Calculations on the reaction Si-O + HF → Si-F + H-O of one molecule with one Si-O bond in a-SiO<sub>2</sub> (normal density, bond-switching model) (attack on Si bonded to 4 O, cleaving one typical 1.62 Å bond to O that bridges 2 Si at 157°) with r²SCAN+rVV10 (remark: not checked against measurements; the glass is a bond-switching model) yield an energy of the molecule beside the bond before it reacts (relative to the free gas and the empty glass) of -0.38 eV.
With DFT-r2SCAN, we obtain for CsCl-type RuAl(110) under a thin melt-quenched TiN layer (layer of 44 atoms per nm², mean of 2 samples, 101 Å² surface cell) (remark: a learned potential made the layer) a mean Al-Ti bond length between added atoms and the substrate of 2.85 Å, a mean Ru-N bond length between added atoms and the substrate of 2.12 Å and a mean Ru-Ti bond length between added atoms and the substrate of 2.91 Å.
With transition-state theory on ωB97M-V//r²SCAN+rVV10, we obtain for the ligand transfer F* + TiCl4 → Cl* + TiFCl3, which hands Cl to a top Ti atom (originally bonded to 4 O and 2 F) on fluorinated anatase TiO<sub>2</sub>(101), with 10.3 F per nm² (lateral cell area of 1.16 nm²) (remark: r2SCAN+rVV10 missed its lab check on barriers; a lower path may exist) a log10 of the rate of crossing the barrier in s⁻¹ (from the gas at 1 Torr, per free site, 150 °C) of -5.4, a log10 of the rate of crossing the barrier in s⁻¹ (from the gas at 1 Torr, per free site, 250 °C) of -4.2, a log10 of the rate of crossing the barrier in s⁻¹ (from the gas at 1 Torr, per free site, 350 °C) of -3.3, a log10 of the rate constant of crossing the barrier in s⁻¹ (from the adsorbed state, 150 °C) of 1.6, a log10 of the rate constant of crossing the barrier in s⁻¹ (from the adsorbed state, 250 °C) of 3.5 and a log10 of the rate constant of crossing the barrier in s⁻¹ (from the adsorbed state, 350 °C) of 4.8.
With CCSD(T)//ωB97X-D3(BJ), we obtain for gaseous AsO2 (name: arsenic dioxide) (remark: not checked against measurements) a vertical ionization energy of 11.45 eV, an adiabatic ionization energy of 10.66 eV, a vertical electron affinity of 3.32 eV, an adiabatic electron affinity of 3.55 eV and an anion vertical detachment energy of 3.68 eV.
With DD-PBE0, we obtain for interstitial O in non-crystalline In-Ga oxide of metal ratio In:Ga = 1:2 (site hosting a peroxide anion at net defect charge 0, cation–O distances 1.93 Å (Ga) and 2.58 Å (In) for one atom, 2.09 and 2.22 Å (both In) for the other) (remark: a learned potential made the glass; not checked against measurements, and a related check on crystals missed; a single hole may be bound too weakly; one site in one model) an effective correlation energy U of -1.07 eV.
With transition-state theory on rev-vdW-DF2//r²SCAN+rVV10, we obtain for the reaction SiH4(g) → SiH3* + H* (dissociative adsorption) at the two atoms of one dimer (bare Si and bare Si) on clean 2×1 surface of pseudomorphic Si<sub>0.25</sub>Ge<sub>0.75</sub>(001) with the Si in-plane lattice parameter (in-plane strain −3.0%) (2.36 nm² slab cell) (remark: r2SCAN+rVV10 missed its lab check on barriers; one random arrangement of the alloy) a log10 of the rate of crossing the barrier in s⁻¹ (from the gas at 1 Torr, per free site, 300 °C) of 1.5, a log10 of the rate of crossing the barrier in s⁻¹ (from the gas at 1 Torr, per free site, 400 °C) of 1.8, a log10 of the rate of crossing the barrier in s⁻¹ (from the gas at 1 Torr, per free site, 500 °C) of 1.9, a log10 of the rate constant of crossing the barrier in s⁻¹ (from the adsorbed state, 300 °C) of 8.7, a log10 of the rate constant of crossing the barrier in s⁻¹ (from the adsorbed state, 400 °C) of 9.2 and a log10 of the rate constant of crossing the barrier in s⁻¹ (from the adsorbed state, 500 °C) of 9.6.
Calculations on one Al atom on free-standing monolayer 1T-ZrS2 with two S vacancies, one in each face and as close as they can be with rev-vdW-DF2 on r²SCAN+rVV10 geometries (remark: the same calculation in r2SCAN+rVV10 missed its lab check; the empty opening is metastable) yield a binding energy (at its deepest site, against the free atom, positive if bound) of 2.67 eV, an energy relative to the free atom (at the transition state for passing through) of -1.83 eV, an energy relative to an adatom on the pristine sheet (at its deepest site) of -0.25 eV and an energy relative to an adatom on the pristine sheet (at the transition state for passing through) of 0.59 eV.
With DFT-r2SCAN, we obtain for polar orthorhombic (Pca21) HfO2 with Ba on 3.12% of the cation sites and compensating vacancies on 1.56% of the O sites (stress-free, one quasi-random Hf31BaO63 cell, uniform polarization reversal with the polar and spacer layers swapping roles) (remark: the same calculation in r2SCAN+rVV10 missed its lab check; another path to the same state is lower; real films switch at far lower fields) an intrinsic coercive field from the path's steepest slope (forward) of 15.8 MV/cm and an intrinsic coercive field from the path's steepest slope (backward) of 11.4 MV/cm.
With ωB97X-D3(BJ), we obtain for the transition state of the gas-phase ligand exchange Ni(CH2CHCH2)Cp + Si2H6 → NiHCp + CH2CHCH2SiH2SiH3 (triplet path) a Si-C distance (forming bond) of 2.13 Å and a Si-C Mayer bond order (forming bond) of 0.66.
With RPBE, we obtain for Ta at a substitutional site in Al (remark: the same calculation in PBEsol missed its lab check) a relaxation volume of 0.0 Å³, a slope of the formation energy with tensile biaxial strain in the (111) plane of 0 meV/% and a slope of the formation energy with tensile strain under uniaxial stress along [100] of 0 meV/%.
With PBE0-D3(BJ), we obtain for gaseous BCl(NMe2)2 a B-Cl distance (centre to ligand) of 1.804 Å, a B-N distance (centre to ligand) of 1.413 Å, an intrinsic atomic orbital charge on the central B of 0.30 e and a Bader charge on the central B of 2.18 e.
Calculations on Ti on Hf's site next to a vacancy of Hf in monoclinic HfO2 in P21/c (in the lowest form on its migration path) with DFT-PBEsol (remark: a rival form or path lies close; not checked against measurements) yield a relaxation volume (charge -4, Fermi level at the valence band top) of 10.6 Å³ and a relaxation volume (charge -4, Fermi level at the conduction band bottom) of 4.6 Å³.
Calculations on an O atom (bonded to 1 Ga and 2 Zn; 3.07 Å from the defect) at an O vacancy (charge 0; the missing O was bonded to 2 In and 1 Ga; nearest metals Ga at 1.8 Å, In at 1.8 Å, In at 2.7 Å, Ga at 2.9 Å and Zn at 3.3 Å) in low-density non-crystalline InGaZnO<sub>4</sub> (mass density 5.53 g/cm³) with DFT-r2SCAN (remark: such values missed their lab check; a learned potential made the glass) yield a quadrupole coupling C_Q of ¹⁷O of 4.72 MHz and a field-gradient asymmetry η of 0.38.
Calculations on a W interstitial in α-quartz GeO<sub>2</sub> with DD-RSH-CAM (remark: a lower state may be missing; spin-orbit coupling matters here, and is left out; less sure for a partly filled d or f shell; the carriers may be the host's own; a charge may not be stable; the host's gap may be too wide; this method missed its lab check) yield a transition level above valence band (+5/+4) of 2.88 eV and a transition level below conduction band (+5/+4) of 5.79 eV.
Calculations on (Ca, Si)-codoped w-AlN with Ca on 12.5% and Si on 12.5% of cation sites (no applied stress, one quasirandom Al<sub>36</sub>Ca<sub>6</sub>Si<sub>6</sub>N<sub>48</sub> supercell, lowest-energy route found for polarity inversion of 48 f.u., path unconstrained) with r²SCAN+rVV10 yield a volume per cation site (at the transition state) of 22.35 Å³, a c/a ratio (at the transition state) of 1.630 and a calculated band gap (at the transition state) of 3.00 eV.
Calculations on Sb_5/W<sub>2</sub>N(001), tetragonal β-Mo<sub>2</sub>N prototype, unterminated (prior to any reaction with the substrate) with DFT-PBEsol (remark: the same calculation in r2SCAN+rVV10 missed its lab check; the surface is metastable, as it has a lower form) yield an energy of the heaped or upright form less the flat-lying form of 4.02 eV.
With PBEsol ΔSCF on HSE06 geometries, we obtain for an Al atom (bonded to 6 O at 1.78 to 2.26 Å; 5.7 Å into the amorphous Al2O3 from the interface) in a stack of amorphous Al2O3 on bixbyite In2O3(001) (remark: atoms' shifts narrowly missed their lab check; one small model of the interface; the frozen core made Al's shifts 12% off in test molecules) a core-level Al 2p binding-energy shift (relative to the mean line inside the amorphous Al2O3) of -0.53 eV, an initial-state part of the Al 2p shift (relative to the mean line inside the amorphous Al2O3) of -0.47 eV and a final-state (screening) part of the Al 2p shift (relative to the mean line inside the amorphous Al2O3) of -0.06 eV.
With ωB97M-V//ωB97X-D3(BJ), we obtain for the gas-phase dissociative electron attachment e⁻ + WO2(OiPr)2 → WO2(OiPr) + OiPr⁻ (remark: not checked against measurements) a thermochemical threshold energy at 0 K of 2.99 eV.
With rev-vdW-DF2, we obtain for the reaction TiH(N(CH3)2)2Cl* + H* → Ti(N(CH3)2)2Cl* + H2* on Al-terminated Al3Ti(110) (remark: this method missed its lab check; the saddle is only one stage's, and another may be higher; DFT didn't follow the whole path) an activation barrier from the separately adsorbed reactants of 0.80 eV.
Calculations on gaseous AlH2Br⁺ (doublet, cation of: bromodihydridoaluminium) with ωB97X-D3(BJ) yield a shortest Al-H distance (center to ligand) of 1.544 Å, a longest Al-H distance (center to ligand) of 1.677 Å, a Al-Br distance of 2.248 Å, a smallest Br-Al-H angle of 71 degrees, a largest Br-Al-H angle of 146 degrees and a H-Al-H angle of 143 degrees.
Calculations on ZnO in P6<sub>3</sub>mc, #186 (WZ, (11-22)[11-2-3] shear loading, other σ<sub>ij</sub> = 0) with HSE06 on r²SCAN geometries (remark: on a coarse k-mesh that may miss the band edges) yield a band gap (at r2SCAN's highest stress) of 2.53 eV.
Calculations on amorphous Cu<sub>50</sub>Ta<sub>50</sub> with one Cu atom replaced by Na (sample mean, one value per site) with PBEsol on r²SCAN geometries (remark: not checked against measurements; a learned potential made the glass; only 2 sites gave a value; sites were chosen for an easy hop of the host's atom) yield a binding energy to a neighbouring Cu vacancy (positive if they attract) of 0.40 eV.
With PBE0-D3(BJ)//ωB97X-D3(BJ), we obtain for the gas-phase dissociative ionization e⁻ + BH(NEtMe) → BH + NEtMe⁺ (rearranged) + 2 e⁻ (remark: not checked against measurements) a thermochemical threshold energy at 0 K of 10.13 eV.
With scalar-relativistic r²SCAN, we obtain for an isolated pair of neutral Be and Ti atoms (lowest electronic state found, spin-unrestricted) a net number of unpaired spins (0.3 Å apart) of 0.00, a net number of unpaired spins (0.35 Å apart) of 0.00, a net number of unpaired spins (0.4 Å apart) of 0.00, a net number of unpaired spins (0.45 Å apart) of 0.00, a net number of unpaired spins (0.5 Å apart) of 0.00 and a net number of unpaired spins (0.6 Å apart) of 0.00.